Calculated properties

Calculations on the point defect V_Se^× (6-fold site) in a sheet of Al2Mg2S2Se3 (36-atom cell, chemical potentials of the pure elements) with HSE06 hybrid DFT (remark: doubtful: it includes the strain energy of another functional's geometry) yield a formation energy of 4.2 eV.
With r2SCAN meta-GGA, we obtain for the point defect Pt_i^× in ZnAu2PtBa6 (space group No. 146) (30-atom cell, chemical potentials of the pure elements) a formation energy of -1.7 eV.
Calculations on the point defect Ag_Al in 211 MAX phase AlNb2C (1 of 8 replaced) with DFT (PBEsol) yield a density of states within about 0.4 eV of the Fermi level of 0.410 states/eV per atom.
With DFT (PBEsol), we obtain for Rb2TeSe2 (space group No. 36) a hole mass (harmonic mean over directions) of 0.464 m_e, a shear modulus (Hill average) of 12.13 GPa, a Young's modulus (Hill average) of 30.07 GPa, a Poisson's ratio (Hill average) of 0.239 and a longitudinal speed of sound in a polycrystal of 2.782 km/s.
Calculations on a (110) slab of Zn4ScLa3 (space group No. 123) (7.4 Å thin film) with r2SCAN meta-GGA yield a mean distance to the nearest neighbour of 3.030 Å, a distance between the film's outermost nuclei of 5.202 Å and a shortest distance between two atoms of 2.781 Å.
Calculations on the point defect Mg_Ti (next to 12 Mn and 4 Ti) in GaMn8Ti3 (space group No. 156) (1 of 9 replaced) with r2SCAN meta-GGA yield a density of states within about 0.4 eV of the Fermi level of 1.011 states/eV per atom.
Calculations on IrSr2Ge (space group No. 38) with r2SCAN meta-GGA yield a lattice constant a of 4.353 Å, a lattice constant b of 4.781 Å, a lattice constant c of 10.82 Å, a density of 6.490 g/cm³, a mean distance to the nearest neighbour of 2.791 Å and a shortest distance between two atoms of 2.411 Å.
Calculations on Se substituting for Sb (next to 3 Al and 1 Ga) in Ga5Al3Sb8 (space group Cmm2) (1 in 16) with r2SCAN+SOC (remark: doubtful: it includes the strain energy of another functional's geometry) yield a substitution energy of 0.0 eV.
With HISS, we obtain for CaSr5 (space group No. 189) a volume of 56 Å³ per atom.
With PET-MAD-S 1.6 (machine-learned potential), we obtain for GaAlAu4Y6 (space group No. 139) a bulk modulus of 76 GPa.
Calculations on the point defect V_N^× in TiZrN (space group No. 12) (36-atom host supercell) with r2SCAN+SOC yield a density of states within about 0.4 eV of the Fermi level of 0.694 states/eV per atom.
With PET-OMat-S (machine-learned potential), we obtain for Ni2V2Ba2As3P (space group No. 5) a shear modulus (Hill average) of 27.23 GPa, a Young's modulus (Hill average) of 70.92 GPa, a highest zone-centre vibration of the computed cell of 351.9 cm⁻¹, an energy of mixing from BaVNiP2 and BaVNiAs2 in the I-4m2 structure of 2.236 meV/atom, a Poisson's ratio (Hill average) of 0.302 and a longitudinal speed of sound in a polycrystal of 4.023 km/s.
With r2SCAN meta-GGA, we obtain for the point defect Bi_Hg in HgCd3S3Se (space group No. 160) (1 of 4 replaced) (remark: doubtful: two programs disagree under PBEsol) a substitution energy of 1.1 eV.
Calculations on the point defect O_i^× in InLa3O3 (space group No. 12) (28-atom host supercell) with DFT (PBEsol) (remark: doubtful: it relaxed to a cell whose proportions differ from the given one's by over 8%) yield a density of states within about 0.4 eV of the Fermi level of 0.382 states/eV per atom.
With SOGGA, we obtain for a (100) slab of Cd3Mg2S5 (space group No. 119) (4.1 Å thin film) a theoretical smallest direct gap of 2.497 eV.
Calculations on In3Ag2Au3 (space group No. 193) with DFT (PBEsol) (remark: without LO-TO splitting) yield a highest zone-center phonon of 180 cm⁻¹.
Calculations on a (11-20) slab of Zn2BeSeTe2 (space group No. 156) (10.2 Å thin film) with DFT (PBEsol) yield an ionization energy of 5.4 eV.
Calculations on Pb4O2SBr2 (space group No. 12) with DFT (PBEsol) yield a transverse speed of sound in a polycrystal of 1.384 km/s and an elastic Debye temperature of 157.3 K.
Calculations on a (010) slab of BiScSe3 (space group No. 11) (5.9 Å thin film) with HSEsol yield a theoretical smallest direct gap of 1.499 eV.
With HSE06+D3, we obtain for a 2D sheet of Ga2TeSe (space group No. 62) (N = 2 layers) a mean distance to the nearest neighbour of 2.500 Å, a height between the outermost atoms of 13.74 Å and a mean spacing of the layers of 8.603 Å.
With r2SCAN meta-GGA, we obtain for Al8W3 (space group No. 12) a formation energy of -0.2 eV per atom.
With r2SCAN+rVV10, we obtain for Cd2BeMgTe4 (space group No. 8) an electron effective mass of 0.14 electron masses.
Calculations on a (010) slab of Ag2Cr2SbS6 (space group No. 12) (16.1 Å thin film) with r2SCAN meta-GGA yield an ionization energy of 5.1 eV.
With HISS+SOC, we obtain for a (110) slab of Y2SbTe (space group No. 123) (18.3 Å thin film) (remark: doubtful) a density of states within about 0.2 eV of the Fermi level of 0.294 states/eV per atom.
With HSE06 hybrid DFT, we obtain for NiBaSi (space group No. 129) a theoretical band gap of 0.0 eV.
Calculations on a (100) slab of In8Ag (space group No. 139) (14.7 Å thin film) with r2SCAN meta-GGA yield a mean distance to the nearest neighbour of 3.130 Å, a distance between the film's outermost nuclei of 12.79 Å and a shortest distance between two atoms of 3.003 Å.
Calculations on the point defect Vac_Al^× in Al2VCl8 (space group No. 15) (44-atom cell, chemical potentials of the pure elements) with BEEF-vdW (remark: doubtful: it includes the strain energy of another functional's geometry) yield a formation energy of 3.6 eV.
With r2SCAN+SOC, we obtain for a (010) slab of Ga3NPSb (space group No. 8) (7.5 Å thin film) (remark: doubtful: it includes the strain energy of another functional's geometry) a surface energy of 0.5 J/m².
With DFT-LDA, we obtain for a 2D sheet of Ti2Te2P (space group No. 166) (1 monolayer) a work function of 5.2 eV.
With vdW-DF2, we obtain for the (11-20) surface of Co3PdNi2 (space group P-6m2) (3.8 Å film) a magnetic moment of 1.2 μB per atom.
With MVS, we obtain for a (010) slab of Al2Ga3P4Sb (space group No. 44) (5.9 Å thin film) (remark: doubtful) a work function of 5.1 eV.
Calculations on the point defect Pb_Nb in NbTa2N3 (space group No. 174) (1 of 6 replaced) with DFT (PBEsol) yield a substitution energy of 8.0 eV.